DFT results

Ti2TaAl [P4/mmm, tetragonal]; r²SCAN; energy of formation -0.23 eV/atom
Y6Sc2CN [P4/mmm, tetragonal]; LDA (remark: doubtful: it includes the strain energy of another functional's geometry); energy of formation -0.35 eV/atom
BaIrAlO6 [P-31m, trigonal]; r²SCAN; energy of formation -1.74 eV/atom
Fe3CoCr8O16 [P-4m2, tetragonal]; PBE+U; energy of formation -2.16 eV/atom
Zr2AuZn3 [R-3m, rhombohedral]; PET-OMat-S (machine-learned potential); energy of formation -0.34 eV/atom
BiTlF6 [R-3, rhombohedral]; TM (remark: doubtful: it includes the strain energy of another functional's geometry); energy of formation -2.16 eV/atom
AsSb2Te4 [R-3m, rhombohedral]; HSE (remark: doubtful: it includes the strain energy of another functional's geometry); energy of formation 0.04 eV/atom
La2Mn2CGe2 [C2/m]; PET-OMat-S (machine-learned potential); energy of formation -0.54 eV/atom
BaBi4O6Br2 [I4/mmm]; HSE06+D3(BJ); energy of formation -1.45 eV/atom
Hf3SnSe8 [R-3m, rhombohedral]; GGA-PBEsol (remark: doubtful: it includes the strain energy of another functional's geometry); energy of formation -1.03 eV/atom
Fe4Ga3Ge [R3, rhombohedral]; r²SCAN; energy of formation 0.00 eV/atom
ScGaMgO4 [R3m, rhombohedral]; MACE-MPA-0 (machine-learned potential); energy of formation -2.83 eV/atom
MgCePd2P2 [P-3m1, trigonal]; LDA; energy of formation -1.01 eV/atom
Tl3Ga3Se4Te2 [Cm, monoclinic]; rVV10; energy of formation -0.27 eV/atom
Cu2TiS3 [Cc, monoclinic]; PET-OMAD-S (machine-learned potential); energy of formation -0.76 eV/atom
Sr2AgAuO4 [C2/m]; LDA; energy of formation -1.95 eV/atom